DFT results

We ran DD-RSH-CAM on a Co-for-C substitution (Co_C) in zinc-blende silicon carbide (remark: a lower state may be missing; this method missed its lab check on levels) and found that its ZPL position for hole capture by a center of charge +1 is 1.54 eV, its Franck–Condon shift for hole capture at charge +1 is 0.47 eV, its average phonon energy ⟨ħω⟩ for hole trapping at a defect of charge +1 is 73 meV, its lower bound on the Huang–Rhys factor S for hole capture in charge state +1 is 6.5, its classical activation energy for non-radiative capture of a hole by the defect with charge +1 is 0.60 eV and its luminescence band maximum for radiative capture of a hole by the defect with charge +1 is 1.07 eV.

When interstitial H (charge 0; as H on metal; nearest metals Zn at 1.7 Å, Ga at 1.9 Å, Ga at 2.7 Å, Zn at 2.9 Å and Ga at 2.9 Å) in amorphous Ga-Zn-O with Ga:Zn = 1:2 is calculated with DFT-r2SCAN (remark: not checked against measurements; a learned potential made the glass; the structure isn't a minimum in HSE06; this form is never the stable one in HSE06), the second-moment width √M2 of the full In, Ga and H ESR hyperfine envelope is 16.3 mT, the standard deviation of the full EPR spectrum due to In, Ga and H hyperfine splittings excluding the largest-contributing nucleus is 4.6 mT and the spin-density participation ratio normalised to a cell of about 160 atoms is 0.037.